DFT results

amorphous SiO2 with 4.1 OH/nm², band of the rock of CH3 bonded to Si (the highest in wavenumber of 3 such; 2 modes per cell) at the reacting site after the step O-H* + SiMe3(NC4H8) → O-SiMe2(NC4H8)* + CH4, 1.5 nm² cell
functional: r2SCAN+rVV10
remark: one small patch, and a learned potential made the glass; the product may have lower forms
relative weight of the specified vibration in the band: 65 %